DFT results

intermetallic SrIr₂In₅ (Immm) was studied in DFT-r2SCAN, where its resistivity–mean free path product along the worst axis equals 20.8 ×10⁻¹⁶ Ω m².
Sr₂AgGeSi₂ (Fmmm) was studied in DFT-r2SCAN, where its resistivity–mean free path product along the worst axis equals 152 ×10⁻¹⁶ Ω m².
strontium calcium silicide (SrCaSi₄) (I4̄m2) was studied in DFT-r2SCAN, where its resistivity–mean free path product along the worst axis equals 33.6 ×10⁻¹⁶ Ω m².
intermetallic La₂CuZn (P4/mmm) was studied in DFT-r2SCAN, where its resistivity–mean free path product along the worst axis equals 14.9 ×10⁻¹⁶ Ω m².
yttrium palladium platinum silicide (Y₂PdPt₄Si₃) (P4̄m2) was studied in DFT-r2SCAN, where its resistivity–mean free path product along the worst axis equals 41.6 ×10⁻¹⁶ Ω m².
Within DFT-r2SCAN, intermetallic Ru₃Rh₅ (Pmm2) is found to have a resistivity–mean free path product along the worst axis of 10.6 ×10⁻¹⁶ Ω m².
intermetallic Au₅Zn (C2/m) was studied in DFT-r2SCAN, where its resistivity–mean free path product along the worst axis equals 10.7 ×10⁻¹⁶ Ω m².
Within DFT-r2SCAN, intermetallic Sr₇Ca (P6̄m2) is found to have a resistivity–mean free path product along the worst axis of 165 ×10⁻¹⁶ Ω m².
Within DFT-r2SCAN, yttrium cobalt nickel boride (YCoNiB₂) (I4̄m2) is found to have a resistivity–mean free path product along the worst axis of 13.5 ×10⁻¹⁶ Ω m².
yttrium ruthenium rhodium silicide (Y₂Ru₃RhSi₄) (P4̄m2) was studied in DFT-r2SCAN, where its resistivity–mean free path product along the worst axis equals 17.3 ×10⁻¹⁶ Ω m².
intermetallic YAuGa₅ (P4/mmm) was studied in DFT-r2SCAN, where its resistivity–mean free path product along the worst axis equals 21.0 ×10⁻¹⁶ Ω m².
Within DFT-r2SCAN, intermetallic MnFe₂Rh₃ (P4/mmm) is found to have a resistivity–mean free path product along the worst axis of 22.3 ×10⁻¹⁶ Ω m² and a transport spin polarisation of 85 %.
lanthanum gallium germanide (La₂GaGe₆) (C2/m) was studied in DFT-r2SCAN, where its resistivity–mean free path product along the worst axis equals 65.6 ×10⁻¹⁶ Ω m².
intermetallic La₂IrSn₄ (Amm2) was studied in DFT-r2SCAN, where its resistivity–mean free path product along the worst axis equals 59.5 ×10⁻¹⁶ Ω m².
Within DFT-r2SCAN, barium calcium germanide (BaCa₂Ge₄) (Immm) is found to have a resistivity–mean free path product along the worst axis of 46.3 ×10⁻¹⁶ Ω m².
Within DFT-r2SCAN, Ca3MgZn (Cmcm) is found to have a resistivity–mean free path product along the worst axis of 16.5 ×10⁻¹⁶ Ω m².
Within DFT-r2SCAN, intermetallic Hf₂VCr₃ (R3̄m) is found to have a resistivity–mean free path product along the worst axis of 17.2 ×10⁻¹⁶ Ω m² and a transport spin polarisation of 1 %.
Within DFT-r2SCAN, intermetallic Ca₂Ni₃IrSn₄ (P4̄m2) is found to have a resistivity–mean free path product along the worst axis of 32.3 ×10⁻¹⁶ Ω m².
intermetallic CrFe₁₄Co (Cmmm) was studied in DFT-r2SCAN, where its resistivity–mean free path product along the worst axis equals 12.7 ×10⁻¹⁶ Ω m² and its transport spin polarisation equals 44 %.
Sr3Zn4In2 (C2/m) was studied in DFT-r2SCAN, where its resistivity–mean free path product along the worst axis equals 29.3 ×10⁻¹⁶ Ω m².
Within DFT-r2SCAN, NaZn₃(CO₃)₄ (R32) is found to have a resistivity–mean free path product along the worst axis of 107 ×10⁻¹⁶ Ω m² and a transport spin polarisation of -100 %.
yttrium actinium copper germanide (YAcCu₂Ge₂) (P3̄m1) was studied in DFT-r2SCAN, where its resistivity–mean free path product along the worst axis equals 62.2 ×10⁻¹⁶ Ω m².
hafnium manganese phosphide (HfMn₃P₂) (C2/m) was studied in DFT-r2SCAN, where its resistivity–mean free path product along the worst axis equals 34.6 ×10⁻¹⁶ Ω m² and its transport spin polarisation equals -7 %.
Within DFT-r2SCAN, palladium tin antimonide (Pd₃SnSb) (Cm) is found to have a resistivity–mean free path product along the worst axis of 20.7 ×10⁻¹⁶ Ω m².
Na3Zn2PdO6 (C2/m) was studied in DFT-r2SCAN, where its resistivity–mean free path product along the worst axis equals 51.5 ×10⁻¹⁶ Ω m² and its transport spin polarisation equals -100 %.
Within DFT-r2SCAN, Sr3In3Ga8 (Immm) is found to have a resistivity–mean free path product along the worst axis of 30.1 ×10⁻¹⁶ Ω m².
Within DFT-r2SCAN, yttrium zinc germanide (YZnGe) (P6₃/mmc) is found to have a resistivity–mean free path product along the worst axis of 79.5 ×10⁻¹⁶ Ω m².
lanthanum rhodium iridium nitride (La₆Rh₂IrN) (R3) was studied in DFT-r2SCAN, where its resistivity–mean free path product along the worst axis equals 229 ×10⁻¹⁶ Ω m².
Within DFT-r2SCAN, LaPd6Zn (P4/mmm) is found to have a resistivity–mean free path product along the worst axis of 16.7 ×10⁻¹⁶ Ω m².
Within DFT-r2SCAN, Ca3La2Rh2 (C2/m) is found to have a resistivity–mean free path product along the worst axis of 45.5 ×10⁻¹⁶ Ω m².
intermetallic Sc₂Ni₂Ga (Immm) was studied in DFT-r2SCAN, where its resistivity–mean free path product along the worst axis equals 35.8 ×10⁻¹⁶ Ω m².
Within DFT-r2SCAN, intermetallic Ba₄RhSn (C2/c) is found to have a resistivity–mean free path product along the worst axis of 105 ×10⁻¹⁶ Ω m² and a transport spin polarisation of 24 %.